- OH/H-terminated GaAs(110) (one OH on each surface Ga, one H on each surface As), band of the O-H stretch of OH bonded to Ga (the lower in wavenumber of 2 such; one mode per cell) at the reacting site after the step O-H* + SiMe3(NMe2) → O-SiMe3* + HNMe2, 1.4 nm² per periodic cell: rev-vdW-DF2 (remark: the product may have lower forms) harmonic wavenumber 3592 cm-1
- zinc-blende InP in F-43m, manganese-for-indium substitution (MnIn), charge -1, spin 5/2, about Td symmetry, nucleus: P with 4 In at 2.56 Å, 10.55 Å from the atom with the most spin, mean of 12 alike: DD-PBE0 on HSE06 geometries (remark: the isotropic part lacks core polarization) isotropic ³¹P hyperfine coupling a 0.86 MHz, axial ³¹P hyperfine coupling b (A∥ = a + 2b) 0.08 MHz
- MoSe2 in P63/mmc, cleavage along the (0001) plane, 2H phase, cleaved between atomic planes 3.24 Å apart, both surfaces Se-terminated: rev-vdW-DF2 on rescaled r2SCAN+rVV10 geometries (remark: not checked against measurements) relaxed work of separation (both faces together, in the 1×1 cell) 0.319 J/m², rigid work of separation (both faces together, unrelaxed) 0.319 J/m², peak traction (in rigid separation, estimated at r2SCAN+rVV10's peak opening) 1.48 GPa
- H interstitial in 3:1:2 (In:Si:Zn) amorphous In-Si-Zn oxide, realization no. 6 of the 145-atom cell, electron chemical potential at the CBM, atomic reference ½H2: HSE06 (relaxed in HSE06) (remark: a learned potential made the glass; the activation energy is too high, to judge by measurements on In-Ga-Zn oxides) lowest formation energy plus long-range migration barrier (charge +1) 0.34 eV